β-Si3N4 [P63/m], Si interstitial (Si_i), net spin 0 μB at charge +2 and 1 μB at charge +1
functional: DD-r2SCAN
mass-weighted displacement ΔQ between charge states +2 and +1: 2.60 amu^½ Å
max. atomic displacement, +2/+1: 0.40 Å

4H-SiC, Mo interstitial (Mo_i), net spin 2 μB at charge +2 and 1 μB at charge +1
functional: DFT-HSE06
remark: the spin is unsure
mass-weighted displacement ΔQ between charge states +2 and +1: 0.64 amu^½ Å
max. atomic displacement, +2/+1: 0.04 Å